Computed values

B1 yttrium antimonide
functional: DFT (PBEsol)
density of states within about 0.4 eV of the Fermi level: 0.163 states/eV per atom

VFe2Sn [I4/mmm, tetragonal], +0.5% biaxial strain parallel to (100)
functional: DFT (PBE)
density of states within about 0.4 eV of the Fermi level: 0.767 states/eV per atom
largest spin moment on one atom: 1.480 μB
energy relative to the unstrained cell: 0.563 meV/atom
mean in-plane stress, positive in tension: 1.462 GPa

manganese gallium nitride [Pm-3m, cubic], spins antiparallel between neighbouring (111) planes
functional: DFT (PBE)
density of states within about 0.4 eV of the Fermi level: 0.751 states/eV per atom
largest spin moment on one atom: 1.713 μB
energy relative to the ferromagnetic start: -30.55 meV per Mn atom
experiment: Mn3GaN (cubic, Pm-3m): ordered moment 2.34 μB (for Mn, 4.2 K)

HfTi4V2N7 [R3m, rhombohedral]
functional: DFT (PBE)
density of states within about 0.4 eV of the Fermi level: 0.533 states/eV per atom

Nb5SiC6 [P31m, trigonal]
functional: r2SCAN meta-GGA
density of states within about 0.4 eV of the Fermi level: 0.359 states/eV per atom

CuSe [Cmcm], +1.6% biaxial strain in the (001) plane, other dimensions held
functional: DFT (PBEsol)
density of states within about 0.4 eV of the Fermi level: 0.385 states/eV per atom
energy relative to the unstrained cell: 5.256 meV/atom

Ta5C3 [P63/mcm, hexagonal]
functional: DFT (PBEsol)
density of states within about 0.4 eV of the Fermi level: 0.512 states/eV per atom

W2GeSiO8 [C2/m, monoclinic]
functional: LAK
density of states within about 0.4 eV of the Fermi level: 0.266 states/eV per atom

HfSnSe4 [I41/a]
functional: DFT (PBEsol)
remark: doubtful
density of states within about 0.4 eV of the Fermi level: 0.217 states/eV per atom

CoIn3 [P42/mnm, tetragonal], -0.75% biaxial strain parallel to (001)
functional: SCAN
density of states within about 0.4 eV of the Fermi level: 0.395 states/eV per atom

TiSi2C2Sn [P3m1, trigonal]
functional: DFT (PBEsol)
density of states within about 0.4 eV of the Fermi level: 0.509 states/eV per atom

Sr3NbZr2O9 [P4/mmm, tetragonal]
functional: DFT (PBE)
remark: doubtful
density of states within about 0.4 eV of the Fermi level: 0.156 states/eV per atom